DFT results

rev-vdW-DF2 run on Rh(CH3)(PF3)2(ads) → Rh(PF3)2(ads) + CH3(ads) on Rh(111) (remark: DFT didn't follow the whole path) finished: Rh-C bond length in the transition state (breaking bond) = 2.25 Å, abs(ν_imag) at the TS, rigid slab = 194 cm^-1, net charge on the adsorbate at the saddle point (Bader partitioning) = -0.12 e, ZPE correction to the forward barrier = -0.06 eV